{"formula": "Zr3GeSi", "sg": "No. 12", "case": "neutral Zr vacancy (next to 4 Ge and 2 Si), pure-element reservoirs, 30-atom supercell", "xc": "r²SCAN+SOC", "remark": "doubtful: it includes the strain energy of another functional's geometry", "E_f [eV]": 4.00}
{"formula": "Ta4W5", "sg": "No. 139", "case": "(101) facet, slab thickness = 6.1 Å", "xc": "EAM (force field)", "surface energy per unit area [J m-2]": 2.68}
{"formula": "Ga8N2As3PSb2", "sg": "No. 5", "xc": "r²SCAN", "formation energy per atom [eV per atom]": -0.31}
{"formula": "Au4Cu4Ge", "sg": "No. 139", "xc": "HSE06", "remark": "doubtful: it includes the strain energy of another functional's geometry", "formation energy per atom [eV per atom]": 0.01}
{"formula": "In3Ga2PSb4", "sg": "Imm2", "xc": "HSE06", "remark": "doubtful", "calculated VBM–CBM gap [eV]": 0.24}
{"formula": "BaNiSn", "sg": "P213", "xc": "PET-OMat-S (machine-learned potential)", "polycrystalline P-wave velocity [km/s]": 3.165, "transverse elastic wave velocity in the polycrystal [km/s]": 1.472, "θD^el [K]": 161.4}
{"formula": "FeCr2S4", "sg": "No. 12", "case": "(001) facet, slab thickness = 10.2 Å", "xc": "PBEsol", "remark": "doubtful: the result may have an error that comes from the set-up or the analysis", "vacuum work function [eV]": 4.99}
{"formula": "Ru3B", "sg": "No. 63", "case": "(110) facet, slab thickness = 5.3 Å", "xc": "HSE06", "remark": "doubtful: it includes the strain energy of another functional's geometry", "surface energy per unit area [J m-2]": 3.64}
{"formula": "CdHg2Zn2Se5", "sg": "R3m", "xc": "Stillinger-Weber (force field)", "average volume per atom [A^3/atom]": 25.7}
{"formula": "Sn3Ge4Si5", "sg": "Pm", "case": "P substituting for Ge (next to 2 Ge and 2 Si), 1 in 8", "xc": "r²SCAN", "ΔE_sub [eV]": 0.54}
{"formula": "pyrite-type GeN2", "case": "(110) facet, slab thickness = 6.6 Å", "xc": "r²SCAN", "mean NN distance [Å]": 1.569, "separation of the film's two opposite outermost atomic planes [Å]": 6.314, "min. internuclear distance [Å]": 1.231}
{"formula": "Rb3NiO2", "case": "(100) slab, t ≈ 9 Å, outermost Rb atoms replaced with Cs", "xc": "MS-B86bl", "VBM depth below vacuum [eV]": 1.14}
{"formula": "MgAcReO6", "sg": "No. 149", "case": "(11-20) facet, slab thickness = 7.9 Å", "xc": "HSE06", "VBM depth below vacuum [eV]": 7.30}
{"formula": "WAl3", "sg": "No. 12", "case": "neutral Al vacancy (site 1 of 6), supercell size: 32 atoms, chemical potential limit: W-rich", "xc": "PET-OMAD-S (machine-learned potential)", "remark": "doubtful: the cell isn't fully relaxed", "E_f [eV]": 1.72}
{"formula": "Sr2Au", "sg": "Pnnm", "xc": "r²SCAN+SOC", "formation energy per atom [eV per atom]": -0.59}
{"formula": "B2PSb", "sg": "No. 160", "case": "(11-20) facet, slab thickness = 6.9 Å", "xc": "sX-LDA", "VBM depth below vacuum [eV]": 5.57}